DFT results

Within hybrid DFT (HSE06), ErCuO2 in I41/amd, No. 141 is found to have a density of 8.45 g/cm³ and a signed distance to the hull of all other phases (positive above) of 172 meV per atom.